Calculated properties

## O vacancy holding one H in amorphous Ga-Zn oxide (Ga:Zn = 5:1), n = 24 electron-trap sites, EF = E_CBM
HSE06 (relaxed in HSE06) results
remark: a learned potential made the glass; not checked against measurements
fraction of sites for which q = -1 is the stable charge state: 38 %